{"compound": "PtIr3GeSi3", "space_group": "Pm", "method": "DFT-PBE", "mean distance from the Ir site to its 10 nearest neighbours [Å]": 2.688}
{"compound": "alpha-W2C", "space_group": "P-3m1", "system": "-0.8% biaxial strain in the (0001) plane", "method": "DFT-PBEsol", "lattice constant a [Å]": 3.008, "lattice constant c [Å]": 4.684, "density [g/cm³]": 17.18, "mean distance to the nearest neighbour [Å]": 2.110, "shortest distance from W to its first shell of neighbours [Å]": 2.110, "longest distance from W to its first shell of neighbours [Å]": 2.110, "measured": "unstrained W2C (Cd(OH)2 type, P-3m1): a = 2.98, c = 4.71 Å (electron diffraction); unstrained W2C (Mo2C type, P-3m1): density = 17.2 g/cm³ (pycnometer)"}
{"compound": "TaW₅", "space_group": "Cmmm", "method": "DFT-PBE", "lowest optical phonon at the zone centre (negative if imaginary) [cm⁻¹]": 65.51}
{"compound": "LaSe", "space_group": "Fm3̄m", "system": "on the lattice of LaTe", "method": "DFT-PBEsol", "calculated band gap [eV]": 0.0, "measured": "unstrained LaSe (NaCl type, Fm-3m): band gap = 0 eV (a metal, no gap)"}
{"compound": "In₄SSe₃", "space_group": "P3m1", "method": "PBE+D3(BJ)", "lattice constant a [Å]": 3.985, "lattice constant c [Å]": 16.42, "density [g/cm³]": 5.354, "mean distance to the nearest neighbour [Å]": 2.624}
{"compound": "Ba₃O₉SnTi₂", "space_group": "Cmm2", "method": "DFT-PBE", "mean electron effective mass [electron masses]": 1.08}
{"compound": "GaInO₆Sc₂", "space_group": "R3", "system": "+0.5% biaxial strain in the (0001) plane", "method": "MACE-MPA-0 (machine-learned potential)", "volume [Å³ per atom]": 12}
{"compound": "AlGaPSb", "space_group": "Pmm2", "system": "on the lattice of GaAlAsSb", "method": "DFT-PBEsol", "shear modulus (Hill average) [GPa]": 35.76, "Young's modulus (Hill average) [GPa]": 86.78, "Poisson's ratio (Hill average)": 0.213, "longitudinal speed of sound in a polycrystal [km/s]": 4.937, "transverse speed of sound in a polycrystal [km/s]": 2.980}
{"compound": "CdMg₃O₄", "space_group": "P4mm", "method": "PBE+D3(BJ)", "formation energy [eV per atom]": -1.9}
{"compound": "antifluorite Rb2Te", "space_group": "Fm-3m", "method": "DFT-PBE", "remark": "without LO-TO splitting", "highest zone-center phonon frequency [cm⁻¹]": 77}
{"compound": "BInSb₂", "space_group": "R3m", "method": "PET-MAD-S 1.6 (machine-learned potential)", "bulk modulus [GPa]": 53}
{"compound": "BiBrIn₂", "space_group": "Imm2", "system": "+2.25% biaxial strain in the (001) plane", "method": "DFT-PBEsol", "calculated band gap [eV]": 0.0}